{"formula": "Ge3Si", "sg": "R3m", "case": "-1% biaxial strain in the (0001) plane", "xc": "r2SCAN meta-GGA", "strain component in the direction normal to (0001) [%]": 0.341}
{"formula": "MgPb3SnS5", "sg": "R3m", "xc": "HSE06 hybrid DFT", "formation energy from the elements [eV/atom]": -0.69}